Formula  Space group  Case  Method  Remark  ²⁹Si isotropic hyperfine coupling constant [MHz]  ²⁹Si anisotropic hyperfine parameter b (with A∥ = a + 2b) [MHz]
diamond cubic Si  Fd-3m  Sn on Si's site next to interstitial Fe, charge +1, spin 3/2, about C2v symmetry, nucleus: Si with 4 Si at 2.34 to 2.36 Å, 4.55 Å from the atom with the most spin, mean of 4 alike  HSE06 hybrid DFT  the isotropic part lacks core polarization  -3.09  -0.43